DFT results

single Sb adatom at a close-packed step of Mo(110)
functional: DFT (PBEsol)
remark: the same calculation in r2SCAN+rVV10 missed its lab check on barriers
hop barrier on the terrace at the top of the step: 0.601 eV
E_a for hopping along the step foot: 0.489 eV
E_a for step descent by hopping (initial state at the upper step edge): 0.902 eV
step-edge (Ehrlich–Schwoebel) barrier for interlayer hopping, descent saddle minus terrace saddle: 0.547 eV
push-out barrier for step descent, from the upper edge: 0.999 eV
excess energy of the exchange-descent transition state over the terrace-diffusion transition state: 0.644 eV

Ru(0001) B step with a triangular microfacet, Sb at every third edge position and a single Ru adatom at it
functional: r2SCAN+rVV10
remark: this method missed its lab check on barriers; the adatom is metastable, as it's lower once it enters or rearranges the surface; it may sink or react before it hops; the program warned about an electronic state; functionals disagree on its spin; the slab's magnetism may be an artefact; the added element's arrangement is assumed
hop barrier on the terrace at the top of the step: 0.641 eV
E_a for hopping along the step foot: 0.934 eV
E_a for step descent by hopping (initial state at the upper step edge): 0.742 eV
step-edge (Ehrlich–Schwoebel) barrier for interlayer hopping, descent saddle minus terrace saddle: 0.545 eV
push-out barrier for step descent, from the upper edge: 0.568 eV
excess energy of the exchange-descent transition state over the terrace-diffusion transition state: 0.371 eV

single Mo adatom at a close-packed step of W(110)
functional: r2SCAN+rVV10
remark: this method missed its lab check on barriers; the slab's magnetism may be an artefact
hop barrier on the terrace at the top of the step: 0.847 eV
E_a for hopping along the step foot: 0.800 eV
E_a for step descent by hopping (initial state at the upper step edge): 2.011 eV
step-edge (Ehrlich–Schwoebel) barrier for interlayer hopping, descent saddle minus terrace saddle: 1.646 eV
push-out barrier for step descent, from the upper edge: 1.398 eV
excess energy of the exchange-descent transition state over the terrace-diffusion transition state: 1.033 eV

single Cu adatom at a B-type step on Cu(111) with Mn in every other edge site
functional: DFT (PBEsol)
remark: the same calculation in r2SCAN+rVV10 missed its lab check on barriers; the added element's arrangement is assumed
hop barrier on the terrace at the top of the step: 0.088 eV
E_a for hopping along the step foot: 0.495 eV
E_a for step descent by hopping (initial state at the upper step edge): 0.598 eV
step-edge (Ehrlich–Schwoebel) barrier for interlayer hopping, descent saddle minus terrace saddle: 0.418 eV
push-out barrier for step descent, from the upper edge: 0.110 eV
excess energy of the exchange-descent transition state over the terrace-diffusion transition state: -0.069 eV

single Ir adatom at a B-type step on Ir(111) with Cu in every other edge site
functional: DFT (PBEsol)
remark: the same calculation in r2SCAN+rVV10 missed its lab check on barriers; the adatom is metastable, as it's lower once it enters or rearranges the surface; the added element's arrangement is assumed
hop barrier on the terrace at the top of the step: 0.447 eV
E_a for hopping along the step foot: 0.695 eV
E_a for step descent by hopping (initial state at the upper step edge): 1.362 eV
step-edge (Ehrlich–Schwoebel) barrier for interlayer hopping, descent saddle minus terrace saddle: 0.574 eV
push-out barrier for step descent, from the upper edge: 0.590 eV
excess energy of the exchange-descent transition state over the terrace-diffusion transition state: -0.199 eV

a single Au adatom at an A step (with a square microfacet) of Au(111)
functional: RPBE
remark: the same calculation in r2SCAN+rVV10 missed its lab check on barriers
hop barrier on the terrace at the top of the step: 0.116 eV
E_a for hopping along the step foot: 0.414 eV
E_a for step descent by hopping (initial state at the upper step edge): 0.207 eV
step-edge (Ehrlich–Schwoebel) barrier for interlayer hopping, descent saddle minus terrace saddle: -0.100 eV
push-out barrier for step descent, from the upper edge: 0.228 eV
excess energy of the exchange-descent transition state over the terrace-diffusion transition state: -0.079 eV

Os monomer at an A step, the kind with square microfacets, on Os(0001)
functional: RPBE
remark: the same calculation in r2SCAN+rVV10 missed its lab check on barriers
hop barrier on the terrace at the top of the step: 0.867 eV
E_a for hopping along the step foot: 1.666 eV
push-out barrier for step descent, from the upper edge: 1.000 eV
excess energy of the exchange-descent transition state over the terrace-diffusion transition state: -0.148 eV

single Ru atom adsorbed at the B step edge (triangular microfacet) of Ni(111)
functional: RPBE
remark: the same calculation in r2SCAN+rVV10 missed its lab check on barriers; the adatom is metastable, as it's lower once it enters or rearranges the surface
hop barrier on the terrace at the top of the step: 0.082 eV
E_a for hopping along the step foot: 0.440 eV
E_a for step descent by hopping (initial state at the upper step edge): 0.631 eV
step-edge (Ehrlich–Schwoebel) barrier for interlayer hopping, descent saddle minus terrace saddle: 0.704 eV
push-out barrier for step descent, from the upper edge: 0.002 eV
excess energy of the exchange-descent transition state over the terrace-diffusion transition state: 0.075 eV

single Ru atom adsorbed at the B step edge (triangular microfacet) of Pt(111)
functional: r2SCAN+rVV10
remark: this method missed its lab check on barriers; the slab's magnetism may be an artefact
hop barrier on the terrace at the top of the step: 0.217 eV
E_a for hopping along the step foot: 0.685 eV
E_a for step descent by hopping (initial state at the upper step edge): 0.663 eV
step-edge (Ehrlich–Schwoebel) barrier for interlayer hopping, descent saddle minus terrace saddle: 0.459 eV
push-out barrier for step descent, from the upper edge: 0.310 eV
excess energy of the exchange-descent transition state over the terrace-diffusion transition state: 0.106 eV

single Rh adatom at a B-type step on Rh(111) with Cu in every other edge site
functional: r2SCAN+rVV10
remark: this method missed its lab check on barriers; the adatom is metastable, as it's lower once it enters or rearranges the surface; the slab's magnetism may be an artefact; the added element's arrangement is assumed
hop barrier on the terrace at the top of the step: 0.227 eV
E_a for hopping along the step foot: 0.532 eV
E_a for step descent by hopping (initial state at the upper step edge): 0.942 eV
step-edge (Ehrlich–Schwoebel) barrier for interlayer hopping, descent saddle minus terrace saddle: 0.777 eV
push-out barrier for step descent, from the upper edge: 0.081 eV
excess energy of the exchange-descent transition state over the terrace-diffusion transition state: -0.083 eV

single Al adatom at an A-type step on Al(111) with Ge in every other edge site
functional: DFT (PBEsol)
remark: the same calculation in r2SCAN+rVV10 missed its lab check on barriers; the adatom is metastable, as it's lower once it enters or rearranges the surface; the added element's arrangement is assumed
hop barrier on the terrace at the top of the step: 0.045 eV
E_a for hopping along the step foot: 0.385 eV
E_a for step descent by hopping (initial state at the upper step edge): 0.393 eV
step-edge (Ehrlich–Schwoebel) barrier for interlayer hopping, descent saddle minus terrace saddle: 0.349 eV
push-out barrier for step descent, from the upper edge: 0.135 eV
excess energy of the exchange-descent transition state over the terrace-diffusion transition state: 0.090 eV

single Cu adatom at a close-packed step of Ag(100)
functional: DFT (PBEsol)
remark: the same calculation in r2SCAN+rVV10 missed its lab check on barriers
hop barrier on the terrace at the top of the step: 0.699 eV
E_a for hopping along the step foot: 0.459 eV
E_a for step descent by hopping (initial state at the upper step edge): 0.878 eV
step-edge (Ehrlich–Schwoebel) barrier for interlayer hopping, descent saddle minus terrace saddle: 0.218 eV
push-out barrier for step descent, from the upper edge: 0.407 eV
excess energy of the exchange-descent transition state over the terrace-diffusion transition state: -0.253 eV

single Cu adatom at a close-packed step of Ta(110)
functional: DFT (PBEsol)
remark: the same calculation in r2SCAN+rVV10 missed its lab check on barriers
hop barrier on the terrace at the top of the step: 0.351 eV
E_a for hopping along the step foot: 0.373 eV
E_a for step descent by hopping (initial state at the upper step edge): 0.643 eV
step-edge (Ehrlich–Schwoebel) barrier for interlayer hopping, descent saddle minus terrace saddle: 0.456 eV
push-out barrier for step descent, from the upper edge: 0.982 eV
excess energy of the exchange-descent transition state over the terrace-diffusion transition state: 0.796 eV

a single Ir adatom at a B step (with a triangular microfacet) of Co(0001)
functional: RPBE
remark: the same calculation in r2SCAN+rVV10 missed its lab check on barriers; the adatom is metastable, as it's lower once it enters or rearranges the surface; it may sink or react before it hops
hop barrier on the terrace at the top of the step: 0.111 eV
E_a for hopping along the step foot: 0.530 eV